Calculated properties

## orthorhombic Hf1 Si6 V1 W1 (Fmm2, no. 42)
optB88-vdW results
remark: doubtful: it includes the strain energy of another functional's geometry
energy of formation: -0.17 eV/atom

## cubic Al1 Fe1 Ni1 Ti1 (F4̄3m, no. 216)
DFT-r2SCAN results
remark: without LO-TO splitting
top optical phonon: 342 cm-1

## Mg5Se2Te3 (I-4m2)
DFT (LDA) results
mean electron mass: 0.17 m_e

## rhombohedral Ba1 Rh2 Sn1 (R3̄m, no. 166)
DFT-PBEsol results
remark: doubtful
resistivity times mean free path, ρλ (along c): 94.20 10⁻¹⁶ Ω m²

## K3Sc3Se2STe3 (Cm), +1.6% uniaxial strain along [100], other dimensions held
PET-OMat-S (machine-learned potential) results
energy relative to the unstrained cell: 1.514 meV/atom
uniaxial stress, positive in tension: 1.031 GPa

## K3TeO3F3 (R3)
DFT-r2SCAN results
density: 3.395 g/cm³
mean distance to the nearest neighbour: 2.145 Å
lattice constant a: 6.274 Å
mean distance from the K site to its first shell of neighbours: 2.933 Å

## cubic Ag3 Cr1 S4 (P4̄3m, no. 215), in the CrAg₃Se₄ lattice
DFT-PBEsol results
density of states within about 0.2 eV of the Fermi level: 0.528 states/eV per atom
spin polarisation near the Fermi level: 62.82 %
largest spin moment on one atom: 1.276 μB

## tetragonal Mg1 Sr5 (P4/mmm, no. 123)
DFT-r2SCAN results
density of states within about 0.2 eV of the Fermi level: 1.206 states/eV per atom
Drude plasma energy (mean over directions): 3.015 eV
Drude plasma energy (in the basal plane): 3.111 eV
resistivity times mean free path, ρλ (mean over directions): 19.51 10⁻¹⁶ Ω m²
resistivity times mean free path, ρλ (in the basal plane): 19.39 10⁻¹⁶ Ω m²

## orthorhombic In1 Sn1 Zr1 (Cmcm, no. 63)
DFT-PBEsol results
elastic Debye temperature: 308.3 K

## tetragonal Hf3 Pd1 Ru2 (P4/mmm, no. 123)
SevenNet-l3i5 (machine-learned potential) results
volume: 17.7 Å³/atom

## tetragonal Cs2 H5 K1 O1 Zr1 (I4mm, no. 107), +1% [100] uniaxial strain
DD-RSH-CAM+SOC results
calculated smallest direct gap: 5.360 eV

## rhombohedral Br6 Li2 Rb1 Sb1 (R3̄, no. 148)
DFT-HSE06 results
lattice constant a: 6.962 Å
lattice constant c: 24.97 Å
density: 3.329 g/cm³
mean distance to the nearest neighbour: 2.809 Å
shortest distance from Li to its first shell of neighbours: 2.723 Å
longest distance from Li to its first shell of neighbours: 2.830 Å

## rhombohedral Cu1 N2 V1 (R3̄m, no. 166)
PET-OMAD-S (machine-learned potential) results
remark: doubtful: the cell is unstable against strain in DFT
elastic constant C11: 386.1 GPa
elastic constant C12: 160.9 GPa
elastic constant C13: 176.1 GPa
elastic constant C33: 274.0 GPa
elastic constant C44: -89.77 GPa

## cubic Hf1 Ir2 Sc1 (Fm3̄m, no. 225)
AM05+SOC results
volume: 16.6 Å³/atom

## orthorhombic Cu1 Ni1 Ta1 W1 (Pmmm, no. 47)
DFT-HSE06 results
energy of formation: 0.21 eV/atom

## cubic Ni2 O4 Sn1 (Fd3̄m, no. 227)
mBEEF results
remark: not the ground state
hole mass (harmonic mean over directions): 2.123 m_e
largest spin moment on one atom: 1.663 μB